DFT results

We ran HSE on Ca2PdTiO6 [P21/c] and found that its calculated smallest valence-to-conduction band separation at the same k-point is 1.89 eV. We ran HSE on CdLiF3 [R3c] and found that its calculated smallest valence-to-conduction band separation at the same k-point is 5.91 eV. When PdRbCsC2 [P3m1] is calculated with HSE, the calculated smallest valence-to-conduction band separation at the same k-point is 2.52 eV. When PtKRb [P4/nmm] is calculated with r2SCAN+rVV10, the calculated smallest valence-to-conduction band separation at the same k-point is 1.52 eV. When α-HgS is calculated with HSE, the calculated smallest valence-to-conduction band separation at the same k-point is 2.26 eV. In experiments on it, the band gap is 2.1 eV (red HgS). We ran HSE on GaZn2AgSe4 [I-42m] and found that its calculated smallest valence-to-conduction band separation at the same k-point is 1.84 eV. When Zn2SrAs2 [P-3m1] is calculated with r²SCAN, the calculated smallest valence-to-conduction band separation at the same k-point is 0.70 eV. We ran HSE on Ti2HfS6 [C2/m] and found that its calculated smallest valence-to-conduction band separation at the same k-point is 1.24 eV. When BiAlO4 [I41md] is calculated with HSE, the calculated smallest valence-to-conduction band separation at the same k-point is 1.32 eV. We ran HSE on trirutile WTaLiO6 and found that its calculated smallest valence-to-conduction band separation at the same k-point is 4.55 eV and its calculated fundamental gap including spin–orbit effects is 4.30 eV. When PNS2 [C2] is calculated with HSE, the calculated smallest valence-to-conduction band separation at the same k-point is 3.15 eV. We ran HSE on BaGeAs2O8 [C2/m] and found that its calculated smallest valence-to-conduction band separation at the same k-point is 5.17 eV. When Pr(OH)3 [P63/m] is calculated with HSE (remark: 4f levels left out), the calculated smallest valence-to-conduction band separation at the same k-point is 5.41 eV. We ran HSE on RbAsF6 [R-3] and found that its calculated smallest valence-to-conduction band separation at the same k-point is 8.34 eV. We ran HSE on Be3ZnSe4 [P-43m] and found that its calculated smallest valence-to-conduction band separation at the same k-point is 3.56 eV. When FeSeS [P2_1/c] is calculated with HSE, the calculated smallest valence-to-conduction band separation at the same k-point is 2.37 eV. We ran HSE on NHF6 [I-42m] and found that its calculated smallest valence-to-conduction band separation at the same k-point is 5.90 eV. When Li2PbO3 [C2/m] is calculated with HSE, the calculated smallest valence-to-conduction band separation at the same k-point is 3.11 eV. When ZnPO3I [P2_1] is calculated with HSE, the calculated smallest valence-to-conduction band separation at the same k-point is 4.45 eV. We ran HSE on tetragonal double perovskite GaSr2SbO6 and found that its calculated smallest valence-to-conduction band separation at the same k-point is 3.31 eV and its theoretical density is 6.32 g cm⁻³. In the lab, it shows a density of 6.22 g/cm³ (tetragonal). We ran r²SCAN on Li2Si5O11 [C2] and found that its calculated smallest valence-to-conduction band separation at the same k-point is 6.15 eV. When gamma-Na2BeF4 [Pnma] is calculated with r²SCAN, the calculated smallest valence-to-conduction band separation at the same k-point is 7.72 eV. When Mn2SrSb2 [P-3m1] is calculated with HSE, the calculated smallest valence-to-conduction band separation at the same k-point is 2.02 eV. When Be10P2Se7 [I-4m2] is calculated with HSE, the calculated smallest valence-to-conduction band separation at the same k-point is 2.12 eV. When GaNH2 [P3m1] is calculated with HSE, the calculated smallest valence-to-conduction band separation at the same k-point is 4.92 eV. We ran HSE on Ga4As2Se3 [Imm2] and found that its calculated smallest valence-to-conduction band separation at the same k-point is 1.43 eV, its theoretical density is 5.00 g cm⁻³ and its formation energy with respect to competing phases is 6 meV atom⁻¹. When Zn2SnO4 [Pbam] is calculated with HSE, the calculated smallest valence-to-conduction band separation at the same k-point is 3.15 eV. We ran HSE on ScSn2TaO6 [R3m] and found that its calculated smallest valence-to-conduction band separation at the same k-point is 3.65 eV. We ran HSE on ScSF [Pmmn] and found that its calculated smallest valence-to-conduction band separation at the same k-point is 3.37 eV. We ran HSE on ZrLi8O6 [R-3] and found that its calculated smallest valence-to-conduction band separation at the same k-point is 6.96 eV, its theoretical density is 3.05 g cm⁻³ and its formation energy with respect to competing phases is 1 meV atom⁻¹. In the lab, it shows a density of 2.99 g/cm³. When TiAg2OF4 [Pnma] is calculated with HSE, the calculated smallest valence-to-conduction band separation at the same k-point is 3.85 eV. When LiBiSe2 [I41/amd] is calculated with HSE, the calculated smallest valence-to-conduction band separation at the same k-point is 1.03 eV.